DFT results

[PET-OMat-S (machine-learned potential)] Mg2CdHgTe4 [I-4]: bulk modulus = 36 GPa
[PBEsol] Tb3ZrAs4 [Cmmm]: volume = 22.5 Å³/atom
[LAK] Sr2TiOsO6 [Fm-3m]: formation energy = -2.74 eV/atom
[HSE06] Cd5Mg2Te7 [R3m], -0.8% uniaxial strain along [0001]: calculated band gap = 1.88 eV
[GAM] RuNi5Cu2 [P-6m2]: magnetic moment = 0.49 μB/atom
[PBEsol] Ni7Ge [P-6m2]: lattice constant a = 4.939 Å, lattice constant c = 4.044 Å, density = 9.399 g/cm³, mean distance to the nearest neighbour = 2.449 Å, shortest distance from Ge to its first shell of neighbours = 2.469 Å, longest distance from Ge to its first shell of neighbours = 2.486 Å
[DD-r2SCANH] La2AgAuO4 [P-1]: calculated band gap = 3.35 eV
[r2SCAN] RbTl3I4 [Cmmm]: elastic Debye temperature = 97.57 K
[TM] In2Al2NAs3 [P-4m2]: formation energy = -0.15 eV/atom
[rVV10] Ne [Im-3m], +2% equibiaxial strain in (001): energy relative to the unstrained cell = -0.070 meV/atom, mean in-plane stress, positive in tension = 0.003 GPa
[r2SCAN+rVV10] Sc4Se [Cmce]: density of states within about 0.2 eV of the Fermi level = 1.192 states/eV per atom
[r2SCAN] MgPd4Zn4 [I4/mmm]: density = 9.047 g/cm³, mean distance to the nearest neighbour = 2.622 Å, lattice constant a = 8.160 Å, lattice constant c = 3.923 Å, mean distance from the Zn site to its 12 nearest neighbours = 2.722 Å
[r2SCAN] CoNi3Al4 [P4/mmm]: density of states within about 0.2 eV of the Fermi level = 0.354 states/eV per atom, spin polarisation near the Fermi level = -6.45 %, largest spin moment on one atom = 1.054 μB
[MACE-MPA-0 (machine-learned potential)] Mg4GaPb [R-3m]: energy relative to the P4/mmm order = -2.115 meV/atom
[r2SCAN] MgBe2Zn2S5 [R3m], R3m configuration, 20% heteroatomic pairs: volume = 18.1 Å³/atom
[HSE06] IrRh6Zn [P4/mmm]: lowest optical phonon at the zone centre (negative if imaginary) = 128.3 cm⁻¹